Computed values

compound; case; theory; result
reactant complex of the gas-phase abstraction Mo((CH3)3CN)2(N(CH3)2)2 + H → Mo((CH3)3CN)2(CH3NCH2)(N(CH3)2) + H2; doublet; ωB97X-D3(BJ); "r(C–H) of the scissile bond 1.11 Å; C-H Mayer bond order (bond broken by the reaction) 0.95; H–H distance (bond formed in the reaction) 2.93 Å; H–H Mayer bond order (bond formed in the reaction) 0.00"
the product complex of the gas-phase abstraction Al(CH3CH(CH3)O)(CH3)2 + CF3 → Al(CH3CH(CH2)O)(CH3)2 + CHF3; doublet; ωB97X-D3(BJ); "r(C–H) of the scissile bond 2.89 Å; C-H Mayer bond order (bond broken by the reaction) 0.00; C–H distance (bond formed in the reaction) 1.10 Å; MBO(C–H) for the bond formed during the reaction 0.96"
gas-phase abstraction Rh(acac)3 + CH3 → Rh(CH3C(O)CHC(CH2)O)(acac)2 + CH4; acac: acetylacetonate; ωB97X-D3(BJ); "R_C–H (reacting bond in reactant 1) 1.10 Å; MBO(C–H) for the reacting bond in the first reactant 0.96; Hirshfeld charge of Rh in the first reactant 0.56 e; reaction-centre C charge in the first reactant by Hirshfeld partitioning -0.11 e"
the reactant complex of the gas-phase abstraction Ti(CH3)2Cp2 + O → Ti(CH2)(CH3)Cp2 + OH; triplet; ωB97X-D3(BJ); "r(C–H) of the scissile bond 1.10 Å; C-H Mayer bond order (bond broken by the reaction) 0.93; O–H distance (bond formed in the reaction) 2.49 Å; MBO(O–H) for the bond formed during the reaction 0.00"